Calculated properties

NaCaClBr2 (Cmcm), (100) surface, 6.2 Å film / DFT-r2SCAN / E_vac − E_VBM: 5.94 eV
BiIn₃S₆ (010) (P2₁/m), 3.9 Å slab / HISS+SOC (remark: doubtful: it includes the strain energy of another functional's geometry) / surface energy σ: 0.23 J m⁻²
AlMnNb₆ (Pm3̄), Cr substitutional on Mn (CrMn), 1 out of 4 / DFT-PBEsol / density of states within about 0.4 eV of the Fermi energy: 0.805 states/eV per atom
HfNZr₄ (P1̄) / HSE03 / calculated VBM–CBM gap: 0.00 eV
HfN₂Y (112̄0) (R3̄m), 8.2 Å slab / DFT-PBEsol / E_vac − E_F: 2.62 eV
AgNbS₄Ta, neutral Ag antisite on the Nb site (AgNb) in a sheet, 28-atom supercell / HSE12s+SOC / density of states within about 0.4 eV of the Fermi energy: 0.322 states/eV per atom
ordered K₁.₅Na₀.₅ZnSn (Pm), neutral Zn antisite on the Na site (ZnNa), 32-atom cell, chemical potentials of the pure elements / DFT (LDA) (remark: doubtful: it includes the strain energy of another functional's geometry) / E_form: 1.11 eV
ordered Sr₀.₅Ca₁.₅AuP (Cm) / DFT-HSE06 / mean nearest-neighbour (NN) distance of strontium for a coordination number of 6: 3.142 Å / mean nearest-neighbour (NN) distance of calcium for a coordination number of 6: 3.059 Å